Computed values

| crystal | symmetry | system | functional | degree of anharmonicity σ at 300 K from SCPH with a machine-learning interatomic potential, neglecting zero-point vibrations |
|---|---|---|---|---|
| O13Se4Ta2 | Pc | temperature: 300 | PET-MAD, anharmonic (SCPH), on a structure that the potential relaxed and DFT didn't | 0.28 |